First-principles data

DFT-r2SCAN run on La6P5S (010) in C2/m, No. 12, 12.6 Å thin film finished: work function = 2.90 eV
DFT-HSE06 run on Heusler MnCo2Si in Fm-3m, Ge substituting for Mn, 1 in 8 (remark: doubtful: it includes the strain energy of another functional's geometry) finished: substitution energy = 0.56 eV
DFT-r2SCAN run on AlCoTi2 (11-20) in R3m, No. 160, 8.5 Å thin film (remark: doubtful) finished: surface energy = 1.52 J/m²
DFT-r2SCAN run on CdSSeZn in Pm, No. 6 finished: volume = 24.0 Å³ per atom
LDA+SOC run on FeGeMn2 (110) in F-43m, No. 216, 4.0 Å thin film finished: density of states within about 0.2 eV of the Fermi level = 1.038 states/eV per atom, largest spin moment on one atom = 3.528 μB, largest orbital moment on one atom, in size = 0.038 μB
DFT-PBEsol run on In2Pt in Fm-3m, No. 225, lead on the indium site (PbIn), 1 out of 16 finished: substitution energy = 0.61 eV
DFT-r2SCAN run on LaSe2 in Pma2, No. 28 finished: lattice constant a = 8.523 Å, lattice constant b = 4.280 Å, lattice constant c = 8.649 Å
DFT-r2SCAN run on Mo2RhTi3 in P4/mmm, No. 123 finished: density of states within about 0.4 eV of the Fermi level = 0.983 states/eV per atom